Calculated properties

formula & symmetry & case & functional & remark & ²⁵Mg Fermi contact term a_iso [MHz] & b(²⁵Mg) = (A∥ − a)/2 [MHz] \\
\hline
cubic magnesium oxide (MgO) & Fm3̄m & scandium-for-magnesium substitution complexed with a boron-for-magnesium substitution (ScMg–BMg), charge -1, spin 1/2, about Cs symmetry, nucleus: Mg with 6 O at 2.05 to 2.12 Å, 3.31 Å from the atom with the most spin & DD-PBE0 on HSE06 geometries & the isotropic part lacks core polarization & -3.55 & -0.29 \\
4H-silicon carbide & P6₃mc & oxygen-for-carbon substitution complexed with a magnesium-for-silicon substitution (OC–MgSi), 4H polytype, charge +1, spin 1/2, on the hexagonal site of C and the quasi-cubic site of Si, about C1 symmetry, nucleus: Mg with 3 C at 2.05 to 2.16 Å and 1 O at 2.09 Å, part of the defect, 2.16 Å from the atom with the most spin & DD-PBE0 on HSE06 geometries & the isotropic part lacks core polarization & 7.17 & -3.35 \\
wurtzite GaN & P63mc & Mg on Ga's site next to Mg on Ga's site, charge -1, spin 1/2, about Cs symmetry, nucleus: Mg with 4 N at 2.01 to 2.10 Å, part of the defect, 2.1 Å from the atom with the most spin & r2SCAN on HSE06 geometries & the isotropic part lacks core polarization & 4.24 & -1.10 \\
wurtzite AlN & P63mc & C on N's site next to Mg on Al's site, charge +1, spin 1/2, about C1 symmetry, nucleus: Mg with 3 N at 1.99 to 2.05 Å and 1 C at 2.37 Å, part of the defect, 2.37 Å from the atom with the most spin & PBEsol on HSE06 geometries & this charge is never the stable one; the isotropic part lacks core polarization & -4.14 & -1.46 \\